Simulation summary

When Ta7Pt (I4/mmm) (-0.5% uniaxial strain along [100]) is calculated with BLYP, the mean density of states in a window of roughly ±0.2 eV centred on EF is 0.742 states/eV per atom, the strain energy per atom is 0.259 meV per atom and the uniaxial stress (tension positive) is -0.909 GPa.
When BaMgAg2 (R-3m) is calculated with SOGGA, the mean density of states in a window of roughly ±0.2 eV centred on EF is 0.534 states/eV per atom and the average Fermi velocity is 5.811 10⁵ m/s.
We ran HSE06 on TiZn (P4/nmm) (on the lattice of TiAg) and found that its mean density of states in a window of roughly ±0.2 eV centred on EF is 0.690 states/eV per atom.
We ran PBEsol on MgLaNiSi2 (I-4m2, tetragonal) and found that its mean density of states in a window of roughly ±0.2 eV centred on EF is 0.291 states/eV per atom, its G_VRH is 64.01 GPa, its Hill Young's modulus EH is 158.2 GPa, its elastic stiffness coefficient c11 is 163.9 GPa, its elastic stiffness coefficient c12 is 72.71 GPa and its elastic stiffness coefficient c13 is 63.14 GPa.